crystal	space group	system	theory	remark	result
SnSSe	Cm	-	PBE+D3(BJ)	-	cell parameter a 13.00 Å; cell length b 7.506 Å; lattice constant c 5.921 Å; β (conventional cell) 90.29 °
Ti2SiGe(010) surface	C2/m	d_slab = 7.3 Å	DFT-LDA	doubtful: it includes the strain energy of another functional's geometry	γ_surf 2.00 J/m2